Computed values

We ran HSE06 on a (100)-oriented Ir<sub>4</sub>Ni surface (I4/m, no. 87) (8.9 Å film) and found that its computed band gap is 0.00 eV.